Calculated properties

## Si3H8 adsorbed on the Si-terminated (110) face of Mo3Si after preadsorption of 3.0 CO species per nm², 1.35 nm² cell
rev-vdW-DF2 results
remark: it may split as it lands
shortest interfacial Si–Mo bond, adsorbate Si to surface Mo: 2.66 Å
shortest interfacial H–Mo bond, adsorbate H to surface Mo: 1.79 Å
minimum Si(ads)-Si(surf) bond distance: 2.73 Å
longest Si–H bond in the adsorbed species: 1.72 Å
longest Si-Si bond length in the adsorbate: 2.38 Å